Al₅In₂As₅Sb₂ in R3m, No. 160; PET-MAD-S 1.6 (machine-learned potential); C44: 26.54 GPa; Voigt-Reuss-Hill Poisson ratio ν_VRH: 0.278; Vickers hardness HV from an empirical formula: 4.619 GPa; polycrystalline longitudinal sound velocity: 4.736 km/s; speed of sound (shear waves, polycrystal): 2.624 km/s; Debye temperature from elastic wave velocities: 292.9 K
CoTi₂H₂ in I4/mmm, No. 139; PET-OMat-S (machine-learned potential); lowest q = 0 optical phonon frequency ν_opt (minus sign if imaginary): 171.5 cm^-1
ordered La₃As₁.₅P₀.₅ in Cm, No. 8, under uniaxial strain of +1.5% in the [100] direction; PBEsol (remark: without LO-TO splitting); top zone-centre optical mode: 252 cm^-1
ordered Hf₁.₅Zr₀.₅N in Amm2, No. 38, using the ZrTi₃N₂ cell parameters; SevenNet-0 (machine-learned potential); lowest q = 0 optical phonon frequency ν_opt (minus sign if imaginary): -67.02 cm^-1
GaAlS₂Se in Cm, No. 8; LDA; calculated energy band gap: 0.8 eV
Cu₃Ca in R3̄m, No. 166; r²SCAN; ρ_calc: 5.308 g/cm^3; mean nearest-neighbour distance: 2.519 Å; lattice parameter along the a axis: 4.120 Å; cell length c: 14.73 Å; Ca-site bond length averaged over the 14 nearest neighbours: 3.222 Å
Ni₂RuW in I4̄m2, No. 119; revTPSS (remark: doubtful: it includes the strain energy of another functional's geometry); formation energy from the elements: 0.0 eV atom⁻¹
Hf2Se3Te in P3m1, -0.75% uniaxial strain along [1-100]; rVV10; N(E) within ~0.2 eV of EF: 0.205 states/eV per atom; strain-induced change in total energy: 0.483 meV/atom; stress along the uniaxial loading direction (positive for tension): -0.649 GPa